Crystal & Symmetry & Case & Theory & Remark & Most positive stable charge state [e] & Minimum stable charge state [e] \\
\hline
cubic InAl3P4 & P-43m & C_In center, chemically ordered alloy & DD-RSH-CAM & this method missed its lab check & 1 & -1 \\
rhombohedral barium titanium oxide & - & Ag_Ba center & HSE06 & - & 1 & -1 \\
rhombohedral lanthanum aluminum oxide & - & N_O center & DD-RSH-CAM & a further charge may be stable; this method missed its lab check & 3 & -1 \\
tellurobismuthite (bismuth(III) telluride) & - & Sb_Te center, 6c site, 3 Bi and 2 Te neighbors at an average distance of 3.36 Å & r2SCAN+rVV10 with HSE06 band edges & a charge may not be stable; a further charge may be stable; this method missed its lab check & 1 & -1 \\